Calculated properties

formula, symmetry, system, method, remark, result
rhombohedral dibismuth tritelluride, -, "interstitial silver (Agᵢ), in the growth that favours it most, with chemical potentials relative to the elements of 0 eV for Ag", r2SCAN+rVV10 with HSE06 band edges, a lower state may be missing; not checked against measurements, formation energy in the +1 charge state with the Fermi level at the valence band maximum -0.11 eV; energy of defect formation with the Fermi level at the gap centre 0.31 eV
ordered ZnSe₀.₂₅S₀.₇₅, P-43m, "interstitial arsenic (Asᵢ), an ordered alloy, in the growth that favours it most, with chemical potentials relative to the elements of 0 eV for As", r2SCAN with HSE06 band edges, a lower state may be missing; an unsure finite-size correction; not checked against measurements, formation energy in the +4 charge state with the Fermi level at the valence band maximum 2.01 eV